crystal & space group & case & method & calculated electronic band gap [eV] \\
\hline
Na3Sr3Sb2Bi & P-62m & (10-10) surface, thickness t = 14.2 Å & HSEsol+SOC & 0.62 \\